First-principles data

Formula; Case; Theory; Remark; Root-mean-square deviation of the formation energy from its site average, charge -1 [eV]
H-occupied O vacancy in amorphous In-Zn oxide with In:Zn = 1:2; EF = E_CBM, μ referenced to ½O2 and ½H2; HISS; "a learned potential made the glass; not checked against measurements; some of its traps are shallow in r2SCAN, and may ionise in a larger cell"; 0.55
H at an interstitial site in amorphous In-Ga-Zn oxide (In:Ga:Zn = 1:1:2 at. ratio); EF = E_CBM, μ = ½E(H2); HSE06 (relaxed in HSE06); "a learned potential made the glass; not checked against measurements; some of its traps are shallow in r2SCAN, and may ionise in a larger cell"; 0.39
single Cl-for-O substitution in an amorphous InGaZnO4 model obtained by cooling at 270 K ps⁻¹; EF = E_CBM, μ referenced to ½Cl2 and ½O2; HSE06; "a learned potential made the glass; not checked against measurements; some of its traps are shallow in r2SCAN, and may ionise in a larger cell"; 0.87
H-occupied O vacancy in amorphous Ga-Zn oxide with Ga:Zn = 1:5; EF = E_CBM, μ referenced to ½O2 and ½H2; HSE06; "a learned potential made the glass; not checked against measurements; some of its traps are shallow in r2SCAN, and may ionise in a larger cell"; 0.29